First-principles data

Within DFT-r2SCAN, CaHfV2O8 (I-4m2) is found to have an electron Fröhlich parameter αe of 2.54, a polaronic binding energy of a conduction electron of 167 meV, an e⁻ polaron eff. mass of 1.7 m_e, a Fröhlich polaron coupling constant for holes of 6.27 and an effective longitudinal optical phonon frequency of 63 meV. Mobile holes (h⁺) in kieserite (MgSO4·H2O) was studied in r2SCAN+SOC (remark: The holes are so heavy that they may hop rather than move in bands, which the calculation assumes), where its maximum power factor divided by relaxation time at 300 K equals 8.7 ×10¹⁰ W/(m K² s), its maximum power factor divided by relaxation time at 600 K equals 14 ×10¹⁰ W/(m K² s) and its maximum power factor divided by relaxation time at 900 K equals 16 ×10¹⁰ W/(m K² s). Mo2AlC (R3m) was studied in DFT-r2SCAN, where its Tc (μ* = 0.10) equals 0.81 K and its Tc (μ* = 0.16) equals 0.00 K. Within DFT-r2SCAN, NaGaGe2O6 clinopyroxene (T = 300 K) is found to have a lattice contribution to the thermal conductivity parallel to a of 3.0 W/(m K), a phonon thermal conductivity along b of 3.4 W/(m K) and a κph ∥ c of 4.5 W/(m K). Within DFT-r2SCAN, AlNbO4 (No. 30) (remark: signs depend on the cell's orientation) is found to have a Pockels coefficient r33 of 5.31 pm/V, a Pockels coefficient r51 of 3.12 pm/V, a Pockels coefficient r42 of 1.84 pm/V, a Pockels coefficient r13 of 1.53 pm/V and a Pockels coefficient r23 of 1.32 pm/V. Within r2SCAN+SOC, electrons in CsAuS (Cmcm) is found to have a Seebeck coefficient at 900 K and a carrier concentration of 1e+18 cm⁻³ of -597 μV/K, a Seebeck coefficient at 900 K and a carrier concentration of 1e+19 cm⁻³ of -400 μV/K, a Seebeck coefficient at 900 K and a carrier concentration of 1e+20 cm⁻³ of -213 μV/K and a Seebeck coefficient at 900 K and a carrier concentration of 1e+21 cm⁻³ of -102 μV/K. Ca2MnGeO6 (No. 14) (T = 300 K) was studied in r2SCAN+U, where its κ_lat equals 7.7 W/(m K), its κL (isotopically pure) equals 7.7 W/(m K), its polycrystalline lattice thermal conductivity (100 nm grain size) equals 5.4 W/(m K), its lattice heat diffusivity equals 2.5 mm²/s, its isochoric volumetric heat capacity equals 3.06 MJ/(m³ K) and its heat-capacity-weighted anharmonic linewidth (% of frequency) equals 1.9. BaNbO2(AsO4) (No. 14) was studied in DFT-r2SCAN, where its high-frequency relative permittivity equals 3.35, its ionic dielectric constant equals 8.38, its index of refraction (n) equals 1.83, its n_max − n_min equals 0.101, its reflectance in the transparent region below the gap equals 0.086 and its electronic part of the polarisability (αel) equals 14.7 Å³ per formula unit.